{"formula": "grain-boundary diffusion of Mn along the (10-12)[1-210] symmetric tilt boundary of hcp Ru", "xc": "RPBE", "remark": "the same calculation in r2SCAN missed its lab check; may depend on the cell's width", "activation energy for migration of the Mn interstitial or interstitialcy along [10-1-1] [eV]": 2.24}
{"formula": "β-Ga2O3", "sg": "C2/m", "case": "titanium-aluminum pair (Ti_Ga–Al_Ga), charge 0, spin 1/2, on the Ga site with 6 O at a mean 2.00 Å and the Ga site with 6 O at a mean 2.00 Å, about C1 symmetry, nucleus: Ti with 6 O at 1.96 to 2.15 Å, part of the defect and with the most spin", "xc": "PBEsol on HSE06 geometries", "net spin within the atom's Voronoi cell [electrons]": 0.676}
{"formula": "GeSe2 in non-crystalline form", "case": "reaction Se-Se + HCl → Se-Cl + H-Se of one molecule with one Se-Se bond, at one 2.35 Å bond picked as typical, with the attacked Se bonded to 1 Se and 1 Ge, and the leaving Se to 1 Se and 1 Ge at an angle of 96° to the bond, at the transition state", "xc": "r2SCAN+rVV10", "remark": "a learned potential made the glass; other bonds change too; the highest of 2 saddles; the attacked bond doesn't fully break", "Bader charge on Se at the site of attack [e]": 0.15, "q_Bader(leaving Se) [e]": -0.33, "net atomic charge of the molecule's Cl from Bader analysis [e]": -0.48, "Bader charge on the transferred H atom [e]": 0.06}
{"formula": "Si(111), with one H on each top Si atom, after 5.2 exchanges per nm² of H for Cl", "case": "one impact of a neutral 25 eV Ar atom, incident along the normal, aimed at a point 0.1 Å from the highest Si atom, on a line that passes 0.10 Å from H 1.5 Å above the top and 0.10 Å from Si at the top, slab at 0 K", "xc": "r2SCAN molecular dynamics", "remark": "not checked against measurements; one trajectory, not a mean", "E_kin(reflected Ar) [eV]": 2.17, "final-to-initial energy ratio of scattered Ar [%]": 8.7, "kinetic energy of the H ejected from the front [eV]": 4.68, "exit angle of the H ejected from the front (from the normal) [degrees]": 38, "θ_f (scattered Ar, from normal) [deg]": 6, "scattering angle θ of reflected argon (from the direction of incidence) [deg]": 174}
{"formula": "clean In2O3(111) (bixbyite, space group Ia-3)", "case": "surface O atom (bonded to 3 In, and to Hf of the adsorbate; 0.2 Å below the adsorbate-free surface's top heavy atom; one of 3 alike) beside reacted HfCl4 (split into Cl3Hf (on In and O) and Cl (on In)), adsorption density 0.56 nm⁻²", "xc": "r2SCAN on r2SCAN+rVV10 geometries", "remark": "other products may be lower", "ground-state partial charge on O from Bader analysis [e]": -1.29, "Bader charge of O with the core hole (hole charge included) [e]": -0.81, "range (max − min) of O 1s shifts over like atoms in the initial-state approximation [eV]": 0.15}
{"formula": "MoSi2", "sg": "I4/mmm", "case": "Re migration by the vacancy mechanism, on Mo's site, paired with a vacancy of Mo", "xc": "optB86b-vdW on r2SCAN geometries", "remark": "the same calculation in r2SCAN missed its lab check; may not be converged with the cell's size; a structure wasn't relaxed in its final electronic state; an upper bound", "extrinsic diffusion activation energy (fixed vacancy concentration) [eV]": 5.89}
{"formula": "amorphous In-Zn oxide (In:Zn = 1:3)", "case": "O atom (bonded to 1 In and 3 Zn; 3.52 Å from the defect) at interstitial H (charge -1; as a hydroxyl; nearest metals Zn at 2.5 Å, Zn at 2.6 Å, Zn at 2.7 Å, Zn at 2.7 Å and Zn at 2.8 Å)", "xc": "LAK on r2SCAN geometries", "remark": "such values missed their lab check; a learned potential made the glass; it may ionize in a larger cell; metals trap two of the electrons, and in HSE06 such forms are almost never as stable as charge +1; includes a lasting rearrangement of the glass", "¹⁷O quadrupolar coupling constant C_Q [MHz]": -1.59}
{"formula": "diffusion of F along the coincidence interface between Ir(111) and Ti-terminated TiN(111)", "case": "periodic interface cell with 16:13 surface cells, 13.9° between the lattices, TiN strain 0.8% × 0.8%", "xc": "RPBE", "remark": "the same calculation in r2SCAN missed its lab check; an idealized interface", "[-101] diffusion activation energy, migration plus any defect formation [eV]": 2.02, "[1-21] diffusion activation energy, migration plus any defect formation [eV]": 2.02}